DFT results

## HfCrAl5 [No. 123]
r²SCAN results
mean imaginary dielectric constant ε₂ due to interband transitions at wavelengths of 800 to 2500 nm: 21

## TiMoC2 [No. 166]
r²SCAN results
mean Ti Bader volume: 7.7 Å^3
mean Mo Bader volume: 11.0 Å^3
mean C Bader volume: 11.0 Å^3